First-principles data

the gas-phase ion-pair formation e⁻ + [NbF5]2 → NbF5⁺ + NbF5⁻ + e⁻; B2GP-PLYP-D3(BJ)//ωB97X-D3(BJ) (remark: not checked against measurements); thermochemical threshold energy at 0 K: 12.46 eV
gas-phase reaction e + RuO3 → RuO2 + O⁺ + 2e; ωB97M-V//ωB97X-D3(BJ) (remark: not checked against measurements; unsure, as CCSD(T) disagrees); thermochemical threshold energy at 0 K: 17.66 eV
the gas-phase dissociative electron attachment e⁻ + Ge(NMe2)3 → Ge(NMe2)2⁻ + NMe2; r2SCAN-D4//ωB97X-D3(BJ) (remark: not checked against measurements); thermochemical threshold energy at 0 K: 0.86 eV
gas-phase reaction e + MnCl(CO)5 → Mn(CO)5 + Cl⁺ + 2e; PBE0-D3(BJ)//ωB97X-D3(BJ) (remark: not checked against measurements; the double hybrid and the other functionals disagree); thermochemical threshold energy at 0 K: 16.03 eV
gas-phase dissociative electron attachment e⁻ + Ti(NEtMe)4 → Ti(NEtMe)3⁻ + NEtMe; PBE0-D3(BJ)//ωB97X-D3(BJ) (remark: not checked against measurements); thermochemical threshold energy at 0 K: 3.05 eV
gas-phase dissociative ionization e⁻ + SnMe2(OMe) → SnMe(OMe)⁺ + CH3 + 2 e⁻; r2SCAN-D4//ωB97X-D3(BJ) (remark: not checked against measurements); thermochemical threshold energy at 0 K: 9.07 eV
InClI⁻ formation by electron attachment to gas-phase InClI2 with loss of a neutral iodine atom; r2SCAN-D4//ωB97X-D3(BJ) (remark: not checked against measurements); thermochemical threshold energy at 0 K: -0.66 eV
the gas-phase dissociative ionization e⁻ + NbI2 → NbI⁺ + I + 2 e⁻; ωB97M-V//ωB97X-D3(BJ) (remark: not checked against measurements; includes a large, rough spin-orbit shift); thermochemical threshold energy at 0 K: 10.44 eV